{"formula": "free sheet of graphene", "case": "one impact of a neutral 50 eV Ar atom, incident at 75° from the normal, on a line that passes 1.77 Å from C at the top and 1.39 Å from C at the top, slab at 0 K, depths below the host's highest atom, negative above it", "xc": "r²SCAN molecular dynamics", "remark": "one trajectory, not a mean", "total kinetic energy of the slab atoms after 25.9 fs [eV]": 0.03, "total kinetic energy of the slab atoms after 30.1 fs [eV]": 0.08, "total kinetic energy of the slab atoms after 50.7 fs [eV]": 1.58, "total kinetic energy of the slab atoms after 69.2 fs [eV]": 2.56, "total kinetic energy of the slab atoms after 91.2 fs [eV]": 2.67, "total kinetic energy of the slab atoms after 113.1 fs [eV]": 2.48}